Calculated properties

LDA run on Nb2Ti3N5 (Immm) (remark: doubtful: it includes the strain energy of another functional's geometry) finished: formation energy per atom = -1.89 eV per atom
LDA run on K2TaNbO6 (Fm-3m), at 5 GPa finished: lowest ω_opt(Γ) (< 0 if imaginary) = 72.45 1/cm, average electronic part of the relative permittivity = 5.895, direction-averaged n(0) = 2.428, birefringence Δn (ne − no) = 0.000; vs expt.: KTa0.5Nb0.5O3 (alloy): refractive index 2.275 (film, at 488 nm)
PBE+U run on Tl2MnF4 (P4122) finished: largest atomic spin magnetic moment = 4.670 μB
rVV10 run on WMo2VSe8 (P-6m2), +1.5% biaxial strain in the (0001) plane finished: magnetic moment = 0.07 μB per atom
PBE run on Ag5CuGaSn (Pmm2), +1.5% uniaxial strain along [100] finished: density of electronic states g(E) within roughly 0.2 eV on either side of the Fermi level = 0.280 states/eV per atom, ΔE vs. the undeformed cell = 1.032 meV atom⁻¹, uniaxial stress (tension positive) = 1.236 GPa
PET-MAD-S 1.6+D3(BJ) (machine-learned potential) run on HgZnAsI (P3m1) (remark: without LO-TO splitting) finished: highest-frequency Γ mode without LO–TO splitting = 249 1/cm
PET-OMat-S (machine-learned potential) run on In3Ga4P7 (R3m), -4.5% biaxial strain in the (0001) plane finished: ΔE vs. the undeformed cell = 46.65 meV atom⁻¹, average in-plane stress (tensile positive) = -7.591 GPa
PBE run on FeCoNi2 (R-3m) finished: density of electronic states g(E) within roughly 0.2 eV on either side of the Fermi level = 1.041 states/eV per atom, Fermi-surface average of vF = 3.086 10⁵ m/s, DOS spin polarization near EF = -62.44 %, largest atomic spin magnetic moment = 2.403 μB
PET-OMAD-S (machine-learned potential) run on Zr2CN (Imma) finished: formation energy per atom = -1.52 eV per atom
PBEsol run on Pt3NiGe2Si2 (Pm), +1.5% biaxial strain in the (001) plane finished: density of electronic states g(E) within roughly 0.2 eV on either side of the Fermi level = 0.261 states/eV per atom, ΔE vs. the undeformed cell = 4.816 meV atom⁻¹, average in-plane stress (tensile positive) = 3.608 GPa
WC run on Cr2CoGa (Fm-3m) finished: magnetic moment = 1.40 μB per atom
LDA run on ScPb2TaO6 (Pmm2), +2% uniaxial strain along [001] finished: theoretical minimum direct band gap = 2.670 eV
PBE run on CuGaAsCl (Cc), +1.5% uniaxial strain along [010] finished: average volume per atom = 24.4 Å³ per atom
r2SCAN run on MgHgSeTe (R3m) (remark: without LO-TO splitting) finished: highest-frequency Γ mode without LO–TO splitting = 244 1/cm
PET-OMat-S (machine-learned potential) run on NbPt2Si3 (Pmc21) finished: formation energy per atom = -0.63 eV per atom
GW (G0W0 from PBE) run on K2Pb2PSb (P3m1) (remark: doubtful: the step to a band edge, which was taken from another method's bands, may not hold here) finished: theoretical energy gap = 0.34 eV